DFT results

Cu2FeI4 (I-42m) by MACE-MPA-0 (machine-learned potential) → bulk modulus 17 GPa
Hf2ZrCuN (P4/mmm) by PET-OMat-S (machine-learned potential) → bulk modulus 159 GPa